Task: estimate the harmonic transition-state theory on r²SCAN+rVV10//rev-vdW-DF2 result for NiI2* dissociation to NiI* + I* on Ni-terminated δ-Ni2Si(100) (cell axes ordered b < a < c) (remark: the same calculation in rev-vdW-DF2 missed its lab check on barriers; no saddle, as the path falls straight to the products).
Answer: log10 k_fwd (s⁻¹) at 200 °C 13.0, log10 k_fwd (s⁻¹) at 300 °C 13.1, log10 k_fwd (s⁻¹) at 400 °C 13.1 and lg(k_rev/s⁻¹) at 300 °C, site-normalised, unit coverages 10.1